First-principles data

1. AsLaSbY (R3m): HSE06 (remark: doubtful: it includes the strain energy of another functional's geometry) E_form -1.61 eV per atom
2. Mg4Se5Te3Zn4 (P1): PBEsol E_form -0.79 eV per atom
3. Co5FeNi6 (Immm): PBEsol E_form -0.01 eV per atom
4. Ag4AlIn3Se8 (C2): HSE06 E_form -0.61 eV per atom